Simulation summary

Task: estimate the MGGAC result for PbBe3S3Se (P3m1, #156).
Answer: mean electron effective mass 1.01 m_e

Task: estimate the r2SCAN meta-GGA result for ordered In0.2Ga0.6Al0.2P (R3m, #160) (remark: doubtful).
Answer: mean electron effective mass 0.15 m_e

Task: estimate the vdW-DF2 result for InLaS2 (R3m, #160).
Answer: mean electron effective mass 2.59 m_e

Q: What does mBEEF give for Rb2CsAsF6 (R3, #146)?
A: The mean electron effective mass is 1.61 m_e.

Q: What does DFT-LDA give for ordered Cd0.25Zn0.75Se0.75Te0.25 (Pmm2, #25)?
A: The mean electron effective mass is 0.07 m_e.

Q: What does GGA-PBEsol give for Rb2LuScS4 (P2/m) (remark: doubtful)?
A: The mean electron effective mass is 0.59 m_e.

Q: What does GGA-PBEsol give for GaCsPH (P3m1, #156)?
A: The mean electron effective mass is 0.15 m_e.

Q: What does EV93 give for Cs2MgI2Cl2 (I4/mmm)?
A: The mean electron effective mass is 0.48 m_e.

Q: What does r2SCAN meta-GGA give for SrCaB4C4 (I422)?
A: The mean electron effective mass is 0.79 m_e.

Task: estimate the OFR2 result for Tl2ZnCl2 (I4/mmm, #139).
Answer: mean electron effective mass 0.35 m_e

Task: estimate the PBEsol+D3(BJ) result for NaGaH4 (F-43m) (remark: doubtful).
Answer: mean electron effective mass 0.40 m_e

Q: What does r2SCAN meta-GGA give for GaLuO3 (R-3c, #167)?
A: The mean electron effective mass is 0.40 m_e.

Task: estimate the r2SCAN+rVV10 result for SnPb2CaTe4 (P4/mmm, #123).
Answer: mean electron effective mass 0.17 m_e

Task: estimate the r2SCAN meta-GGA result for SnCsH (P2_1/m, #11).
Answer: mean electron effective mass 0.20 m_e

Task: estimate the r2SCAN meta-GGA result for PtAgKF6 (P312, #149) (remark: doubtful).
Answer: mean electron effective mass 4.80 m_e

Task: estimate the GGA-PBEsol result for MoCd3N4 (Pmn2_1, #31).
Answer: mean electron effective mass 1.13 m_e